Calculated properties

With DD-PBE0 on HSE06 geometries, we obtain for a Ga-on-Al substitution complexed with a Zr-on-Al substitution (GaAl–ZrAl) in wurtzite AlN (charge 0, spin 1/2, about Cs symmetry, nucleus: Al with 4 N at 1.87 to 1.92 Å, 3.0 Å from the atom with the most spin) (remark: the isotropic part lacks core polarization) a ²⁷Al Fermi contact coupling A_iso of 26.1 MHz and a ²⁷Al dipolar hyperfine coupling b (A_∥ = a_iso + 2b) of 0.41 MHz.

With PBEsol on HSE06 geometries, we obtain for a Ca-on-Al substitution complexed with a F-on-O substitution (CaAl–FO) in alpha-Al2O3 (charge +2, spin 1, about C1 symmetry, nucleus: Al with 6 O at 1.80 to 2.13 Å, 6.47 Å from the atom with the most spin) (remark: the isotropic part lacks core polarization) a ²⁷Al Fermi contact coupling A_iso of -7.28 MHz and a ²⁷Al dipolar hyperfine coupling b (A_∥ = a_iso + 2b) of 0.10 MHz.